formula; symmetry; theory; remark; alloy formation enthalpy from the P-3m1 parent compounds K2SO3 and K2SeO3 [meV/atom]
K4 O6 S1 Se1; #156; PBEsol; doubtful: the cell and its end members may not have kept one structure; 1.380